Simulation summary

Calculations on C diffusion along the coincidence interface of Rh(111) with bcc Ta(110) (6:5 lattice match, 19.5° rotation, strains of -0.4% and -2.4% in Ta) with DFT-r2SCAN (remark: this method missed its lab check; an idealized interface; metastable, as the host can rebuild around the defect) yield an energy of substitutional C above the most favourable C configuration there of 1.94 eV.
With r²SCAN on HSE06 geometries, we obtain for the C-Y pair (C$_{O}$–Y$_{Al}$) in alpha-aluminum oxide in R-3c (charge -1, spin 1/2, about C1 symmetry, nucleus: O with 3 Al at 1.81 to 1.95 Å and 1 Y at 2.12 Å, 4.2 Å from the atom with the most spin) a C$_Q$(¹⁷O) of 3.09 MHz and a ∫(ρ↑ − ρ↓) dV over the atom's Voronoi cell of 0.017 electrons.
With DFT-r2SCAN, we obtain for an O atom (neighbours Zn at 1.99 Å (which has 3 O), Zn at 2.01 Å (4 O), In at 2.14 Å (5 O), In at 2.19 Å (6 O); 3.48 Å from the defect) at an O vacancy (charge +2; the missing O was bonded to 2 In and 1 Zn; nearest metals In at 2.1 Å, Zn at 2.2 Å, In at 2.3 Å, Zn at 2.6 Å and Zn at 3.2 Å) in amorphous In-Zn oxide (In:Zn = 1:2) (remark: not checked against measurements; a learned potential made the glass; without the cell's charged background, about 0.2 eV higher per unit of positive charge; with the core hole its sign may differ) an O 1s binding energy shift without final-state effects, relative to the O average in the defect-free film of 0.40 eV and a change in the atom's initial-state O 1s binding energy on introducing the defect of 0.46 eV.
Calculations on an O atom (bonded to 3 Ga; 2.95 Å from the defect) at an O vacancy holding one H (charge -1; as H on metal; the missing O was bonded to 1 In, 1 Ga and 1 Zn; nearest metals Zn at 2.2 Å, Ga at 2.2 Å, In at 2.5 Å, Ga at 2.8 Å and Zn at 3.1 Å) in amorphous In-Ga-Zn oxide (In:Ga:Zn = 1:4:1) with LAK on r²SCAN geometries (remark: such values missed their lab check; a learned potential made the glass; it may ionize in a larger cell; metals trap two of the electrons, and in HSE06 such forms are almost never as stable as charge +1; the sign means little, as η is near 1) yield an electric quadrupole coupling constant C_Q of the O-17 nucleus of 3.62 MHz.
With PBEsol + harmonic transition-state theory on rescaled r²SCAN geometries and vibrations, we obtain for a single O atom inserted into amorphous WN (average over simulation cells, without tunneling correction) (remark: not checked against measurements; one hop may have a higher saddle; an unconverged hop may be higher; mostly host atoms move at a saddle, so the prefactor is poor; leaves out a cell with no converged saddle; for H in metallic glasses such barriers are mostly above the measured ones; a learned potential made the glass; may be off by several orders of magnitude) a log₁₀(D/m² s⁻¹) at 25 °C of -47.8, a log₁₀(D/m² s⁻¹) at 100 °C of -39.5 and a log₁₀(D/m² s⁻¹) at 400 °C of -24.9.
With transition-state theory on PBEsol, we obtain for an adsorbed Hf monomer at a type-B step (triangular microfacet) on Pt(111) (remark: the same calculation in r2SCAN+rVV10 missed its lab check on barriers; the adatom is metastable, as it's lower once it enters or rearranges the surface) a hop frequency per pathway on the terrace at 25 °C of 1.6e+09 s⁻¹, a hop frequency per pathway on the terrace at 100 °C of 6.8e+09 s⁻¹, a hop frequency per pathway on the terrace at 250 °C of 3.6e+10 s⁻¹ and a hop frequency per pathway on the terrace at 400 °C of 9e+10 s⁻¹.
With G0W0@ωB97X-D3(BJ)//ωB97X-D3(BJ), we obtain for gaseous HfF4(NCMe) (name: (acetonitrile)tetrafluorohafnium) (remark: not checked against measurements) an electron binding energy of occupied level 13, numbered downward from the highest with degenerate levels taken together of 35.1 eV.
With r²SCAN+rVV10, we obtain for one CO2 molecule in amorphous-phase As$_2$Se$_3$ (at rest in the lowest-energy site of one cell, centered 2.37 Å from the nearest atom of the pristine glass, shortest contact O–As 2.97 Å) (remark: a learned potential made the glass) a highest harmonic vibrational wavenumber of the guest in the rigid glass of 2380 cm^-1, a 2nd highest harmonic frequency of the guest (host atoms fixed) of 1340 cm^-1, a 3rd highest guest harmonic frequency in the frozen-host approximation of 580 cm^-1, a 4th highest harmonic frequency of the guest (host atoms fixed) of 570 cm^-1, a 5th highest harmonic frequency of the guest (host atoms fixed) of 170 cm^-1 and a 6th highest harmonic frequency of the guest (host atoms fixed) of 130 cm^-1.
With harmonic transition-state theory on r²SCAN+rVV10//rev-vdW-DF2, we obtain for the reaction Ti(CH3)2Cp2* + H* → Ti(CH3)2(Cp)* + CpH* on Si-terminated C54-TiSi2(111) precovered with 13.2 H per nm² (in-plane cell area 1.82 nm²) (remark: the same calculation in rev-vdW-DF2 missed its lab check on clean surfaces' barriers; the surface itself rearranges; the layer rearranges into a lower form than its reference; the layer has a lower arrangement that the search missed; the search may have missed a lower arrangement of the layer; may include a further rebuilding of the surface; only an estimate, as no saddle converged; may be too fast, as any rise to the separated fragments isn't counted) a log10 of the forward rate coefficient in s⁻¹ per surface site at 200 °C, for unit coverages of the reactants of -4.7, a log10 of the forward rate coefficient in s⁻¹ per surface site at 300 °C, for unit coverages of the reactants of -1.5 and a log10 of the forward rate coefficient in s⁻¹ per surface site at 400 °C, for unit coverages of the reactants of 0.8.
Calculations on the O-vacancy pair (O$_{As}$–Vac$_{As}$) in GaAs (gallium arsenide) (M$_{tot}$ = 1 μ_B at q = +1, M$_{tot}$ = 0 μ_B at q = 0, metastable state at q = +1) with DFT-r2SCAN (remark: one charge is never the lowest (negative U); this method missed its lab check) yield a donor level (0/+1) above E$_v$ of 0.18 eV and a donor ionization energy (0/+1) of 0.77 eV.
With HSE06 on r²SCAN+rVV10 geometries, we obtain for a free-standing (010) film of 6 cation layers cut from polar orthorhombic (Pca21) ZrO2 (polar axis c, bare) (remark: not checked against measurements; it may have no barrier to the lower form; only metastable) a specific surface energy (mean of both faces) of 1.7 J/m², an energy difference E − E$_m$ (m: bulk monoclinic P21/c phase) of 549.5 meV per cation and an absolute vacuum-level difference between the two surfaces of 0.00 eV.
Calculations on the etch step (*Ge)3GeH + I(g) → (*Ge)3Ge• + HI(g) (I• taking H) on H-covered Ge(111) with one adatom bound to each topmost Ge (simulation cell of 1.25 nm²) with r²SCAN+rVV10 (remark: without the halogen atom's spin-orbit coupling) yield a change in zero-point energy upon adsorption, before reaction of -0.07 eV and a zero-point vibrational energy (ZPVE) correction to the reaction energy, with reactants and products at infinite separation of -0.06 eV.
Calculations on the reaction Ni(acac)2(g) + 6 (CH3)2NNH2(g) → Ni(s) + 3 C2H2(g) + 12 HCN(g) + 4 CO(g) + 22 H2(g) (acac: acetylacetonate) with ωB97M(2) with measured sublimation enthalpies (remark: the same calculation in ωB97M-V missed its lab check) yield a ΔH$_{rxn}$(298 K) of 23.04 eV.
Calculations on thermal (plasma-free) ALD of Ir on Ir(111), Ir(CH2CHCH2)(CO)3 + (CH3)2NNH2 chemistry (doses: 10 Pa for 2 s then 100 Pa for 10 s, with 5 s purges) with a mean-field microkinetic model on rev-vdW-DF2 (worse than guessing on published processes) (remark: this model missed its lab check; the model has no sink for the precursor's carbon, so any that stays limits growth; no growth of Ir, with solid C favoured; that may be false, as this functional puts deposition too far uphill; a gap in growth may be false, as a full layer can jam in the model) yield a net growth per cycle (GPC) of Ir at 100 °C of 0.00 atoms/nm².
Calculations on Y- and V-codoped o-ZrO$_2$ (Pca2₁), Y at 3.12% and V at 3.12% of the cation sublattice (fully relaxed, one Zr$_{30}$YVO$_{64}$ SQS, uniform shift-across (SA) switching path through Pbcm, O passing through the cation planes) with HSE06 on r²SCAN+rVV10 geometries (remark: not checked against measurements) yield a transition-state energy for polarization switching, relative to the initial polar state of 161.9 meV per formula unit.
With DFT-HSE06, we obtain for the La-H pair (La$_{Hf}$–H$_{i}$) in HfO$_2$ (hafnia) in Pca2$_1$ (charge -1, spin 1/2, about C1 symmetry, nucleus: Hf with 7 O at 2.00 to 2.29 Å and 1 H at 2.21 Å, 2.21 Å from the atom with the most spin) (remark: this charge is never the stable one; the electron may be partly the host's own) a ∫(ρ↑ − ρ↓) dV over the atom's Voronoi cell of 0.045 electrons, a p-projected spin magnetization within the atom's PAW sphere of 0.003 electrons and a d-projected spin magnetization within the atom's PAW sphere of 0.046 electrons.